Simulation summary

Y₄P₂SeS₂ in #111 was studied in DFT-PBEsol (remark: doubtful: it includes the strain energy of another functional's geometry), where its ΔEf equals -1.29 eV/atom.

In4SbAs2P in P-42m was studied in PET-OMat-S+D3(BJ) (machine-learned potential), where its ΔEf equals -0.11 eV/atom.